First-principles data

Cu2B2S3Se (C2), P-on-S substitution (P_S) (site 2 of 2), substitution level 1/12; r²SCAN; total spin moment ms of the cell: 0.961 μ_B; max. atomic spin moment ms: 0.155 μ_B
Pt7Au2 (P-31m), (0001) slab, film thickness 13.7 Å; HSE06; computed E_gap: 0.0 eV
Nb5Ir4Pd (P4/mmm); PBEsol; density of states N(E) averaged over approximately EF ± 0.2 eV: 0.813 states/eV per atom; Voigt–Reuss–Hill shear modulus: 113.6 GPa; polycrystalline Young's modulus (Hill): 297.9 GPa; stiffness matrix element C11: 455.1 GPa; stiffness matrix element C12: 133.2 GPa; stiffness matrix element C13: 187.6 GPa
Ca3RhCu (Pmmn), (0 0 1) slab, film thickness 6.5 Å; PET-OMat-S (machine-learned potential); surface energy γ: 0.5 J m-2
PtCoGa (P-1); r²SCAN; density of states N(E) averaged over approximately EF ± 0.4 eV: 0.470 states/eV per atom; spin polarisation near the Fermi level: -29.39 %; max. atomic spin moment ms: 1.779 μ_B
MgFe2O4 (P2/m), Sn-on-Fe substitution (Sn_Fe), substitution level 1/8; PBEsol (remark: doubtful: the moment doesn't fit the electron count, so bands are partly filled on this k-mesh); total spin moment ms of the cell: 4.202 μ_B; max. atomic spin moment ms: 3.315 μ_B
Ba2AuCu (Fm-3m); PBEsol; ΔEf: -0.3 eV per atom
La3FeC3 (Cmcm), (1 1 0) slab, film thickness 13.4 Å; r²SCAN (remark: doubtful); work function φ: 2.5 eV
WRh2Al (P4/mmm); r²SCAN; incompressibility: 263 GPa
Co3Al3Si (R-3m), neutral Si interstitial, 28-atom cell; HSE06; density of states N(E) averaged over approximately EF ± 0.4 eV: 0.222 states/eV per atom; spin polarisation near the Fermi level: 13.60 %; max. atomic spin moment ms: 0.963 μ_B
La3NbO7 (C2221), W-on-Nb substitution (W_Nb), substitution level 1/4; PBEsol (remark: doubtful: two programs disagree under PBEsol); substitutional energy: 2.7 eV
SnGe2Se2Te (Cmc21), (1 1 0) slab, film thickness 5.7 Å; LDA; E_vac − E_CBM: 3.8 eV
Y8RuCu2 (C2/m); MACE-MPA-0 (machine-learned potential); lowest zone-center optical phonon frequency (negative if imaginary): 41.97 1/cm
PtCu8 (I4/mmm), neutral Cu vacancy (V_Cu) (next to 10 Cu and 2 Pt), periodic cell with 27 atoms; r²SCAN; mean outward relaxation of the nearest neighbours around the defect: -0.020 Å; displacement d_max of the most displaced host atom: 0.050 Å
SrBi2O4 (C2/m), As-on-O substitution (As_O) (site 3 of 4), substitution level 1/16; r2SCAN+D3(BJ); lattice constant a: 19.75 Å; lattice parameter b: 4.321 Å; c: 6.366 Å; mean shortest interatomic distance from the doping site: 2.581 Å; relative change in volume per atom: 8.048 %
HfAuCuIn (F-43m); PET-OMAD-S (machine-learned potential); mean atomic volume: 17 A^3/atom